- aqueous [RuO4] complex, tetrahedral geometry, singlet state: ωB97M-V/SMD//B3LYP-D4 with no outer waters Wiberg bond order from Ru to oxo 1.34